optB88-vdW//rev-vdW-DF2 gives Mo(321) slab with adsorbed atomic Cl (remark: the same calculation in rev-vdW-DF2 missed its lab check on binding energies) a ΔG of adsorption at 200 °C and a pressure of 10 Pa, harmonic adsorbate model of -3.68 eV, a ΔG of adsorption at 300 °C and a pressure of 10 Pa, harmonic adsorbate model of -3.47 eV and a ΔG of adsorption at 400 °C and a pressure of 10 Pa, harmonic adsorbate model of -3.27 eV.

RPBE//rev-vdW-DF2 gives RuCl2(CO)3 adsorbed on Ru(0001) (remark: the same calculation in rev-vdW-DF2 missed its lab check on binding energies; some starts fell apart, so it may be short-lived) a ΔG of adsorption at 200 °C and a pressure of 10 Pa, harmonic adsorbate model of -1.35 eV, a ΔG of adsorption at 300 °C and a pressure of 10 Pa, harmonic adsorbate model of -1.07 eV and a ΔG of adsorption at 400 °C and a pressure of 10 Pa, harmonic adsorbate model of -0.79 eV.

rev-vdW-DF2 gives BCl3 on the (211) surface of rhodium (remark: this method missed its lab check on binding energies) a ΔG of adsorption at 200 °C and a pressure of 10 Pa, harmonic adsorbate model of -0.57 eV, a ΔG of adsorption at 300 °C and a pressure of 10 Pa, harmonic adsorbate model of -0.33 eV and a ΔG of adsorption at 400 °C and a pressure of 10 Pa, harmonic adsorbate model of -0.09 eV.

rev-vdW-DF2 predicts that SiHCl3 on the (111) surface of iridium (remark: this method missed its lab check on binding energies; some starts fell apart, so it may be short-lived) has a ΔG of adsorption at 200 °C and a pressure of 10 Pa, harmonic adsorbate model of 0.73 eV, a ΔG of adsorption at 300 °C and a pressure of 10 Pa, harmonic adsorbate model of 0.96 eV and a ΔG of adsorption at 400 °C and a pressure of 10 Pa, harmonic adsorbate model of 1.19 eV.